Calculated properties

We ran DFT (PBEsol) on C3 N2 Nb6 (C2/m) and found that its ρ(300 K) is 32.5 micro-ohm cm.
We ran DFT (PBEsol) on As1 N6 P1 Zn4 (Cm) ((010) in-plane biaxial strain of +2%, no out-of-plane cell relaxation) and found that its energy relative to the unstrained structure is 11.08 meV per atom and its mean in-plane stress σ_∥ (positive = tensile) is 7.805 GPa.
We ran DFT (PBEsol) on Al1 Cu1 Ti1 (Immm) (remark: without LO-TO splitting) and found that its highest optical phonon frequency at Γ is 383 cm^-1.
We ran HSE06 hybrid DFT on MoPt2Al (P4/mmm) and found that its average volume per atom is 14.6 A^3/atom.
When HgMg3Se3Te (P3m1) is calculated with r2SCAN meta-GGA, the average volume per atom is 28.6 A^3/atom.
When Ga2 Pt1 Zr1 (Cmcm) is calculated with MS0, the heat of formation is -0.93 eV per atom.
We ran r2SCAN meta-GGA on Al3 As1 Sb2 (Imm2) and found that its heat of formation is -0.37 eV per atom.
We ran DFT (PBEsol) on SrCaCdGa (F-43m) and found that its calculated band gap is 0.00 eV.
When AlIn3Ga2As2P4 (C2) is calculated with r2SCAN meta-GGA, the heat of formation is -0.45 eV per atom.
We ran PET-MAD-S 1.6 (machine-learned potential) on Li2AgF3 (Immm) and found that its heat of formation is -2.42 eV per atom.
When C1 Hf1 Sb1 Ti1 (P6_3mc) is calculated with r2SCAN meta-GGA, the basal-plane resistivity due to electron-phonon scattering at room temperature is 24.52 micro-ohm cm, the phonon contribution to the c-axis resistivity at room temperature is 40.73 micro-ohm cm, the e-ph coupling constant is 0.597 and the electronic mean free path ℓ at room temperature is 4.432 nm.
We ran DFT-LDA on Hf2Ta2CN2 (Imm2) and found that its heat of formation is -1.32 eV per atom.